Computed values

fluorinated monoclinic HfO2(-111), with 18.3 F per nm², one impact of a neutral 25 eV Ar atom, incident along the normal, on a line that passes 1.88 Å from F 1.8 Å above the top and 1.18 Å from F 1.2 Å above the top, slab at 0 K, depths below the host's highest atom, negative above it | r2SCAN molecular dynamics (remark: the total energy wasn't well conserved; one trajectory, not a mean) | kinetic energy of the slab (at 279.4 fs) 8.22 eV | kinetic energy of the slab (at 530.9 fs) 5.93 eV
Si(100)-(2×1) surface with all dimers doubly occupied by Br (one per dimer atom), one impact of a neutral 5 eV F atom, incident along the normal, aimed at a point 0.1 Å from the highest Si atom, on a line that passes 0.77 Å from Br 2.1 Å above the top and 0.10 Å from Si at the top, slab at 0 K, depths below the host's highest atom, negative above it | r2SCAN molecular dynamics (remark: one trajectory, not a mean) | kinetic energy of the slab (at 51.2 fs) 2.06 eV | kinetic energy of the slab (at 62 fs) 2.03 eV | kinetic energy of the slab (at 73.6 fs) 2.08 eV | kinetic energy of the slab (at 85.1 fs) 2.07 eV | kinetic energy of the slab (at 107.8 fs) 1.75 eV | kinetic energy of the slab (at 119.3 fs) 1.55 eV
a-Si3N4 with F and NH (rearranged structure), one impact of a neutral 50 eV Ar atom, incident at 30° from the normal, on a line that passes 0.63 Å from N 1.0 Å below the top and 1.27 Å from H 0.8 Å below the top, slab at 0 K, depths below the host's highest atom, negative above it | r2SCAN molecular dynamics (remark: one trajectory, not a mean; a learned potential made the glass) | kinetic energy of the slab (at 0.8 fs) 0.00 eV | kinetic energy of the slab (at 5 fs) 0.00 eV | kinetic energy of the slab (at 9.2 fs) 0.00 eV | kinetic energy of the slab (at 13.4 fs) 0.02 eV | kinetic energy of the slab (at 17.7 fs) 0.12 eV | kinetic energy of the slab (at 22.2 fs) 2.45 eV
α-SiO2(0001) (quartz) with 9.7 geminal Si–OH per nm², one impact of a neutral 25 eV Ar atom, incident along the normal, on a line that passes 1.53 Å from O at the top and 1.77 Å from H 0.1 Å below the top, slab at 0 K, depths below the host's highest atom, negative above it | r2SCAN molecular dynamics (remark: the total energy wasn't well conserved; one trajectory, not a mean) | kinetic energy of the slab (at 289.4 fs) 7.33 eV | kinetic energy of the slab (at 329.9 fs) 7.02 eV